Compound  Space group  Case  Method  Remark  top zone-centre optical mode [cm-1]
Au2Al2C3  R3m  -  PET-OMat-S (machine-learned potential)  without LO-TO splitting  646
Al3PAs2  No. 119  -  GFN1-xTB (tight binding)  without LO-TO splitting  401
MgCdZn4S6  No. 156  -  PET-OMAD-S (machine-learned potential)  without LO-TO splitting  404
OsPt4Ni3  No. 139  -  DFT-PBEsol  without LO-TO splitting  242
MgAlInGeO6  No. 146  -  MACE-MPA-0 (machine-learned potential)  without LO-TO splitting  659
Ni4AgSn  No. 12  -  SevenNet-0 (machine-learned potential)  without LO-TO splitting  221
C5H8BrIN2OTe  P-1  -  SevenNet-l3i5+D3(BJ) (machine-learned potential)  without LO-TO splitting  3287
C10H12N2O8S2  No. 2  P = 1 GPa  r2SCAN+D3(BJ)  without LO-TO splitting  3276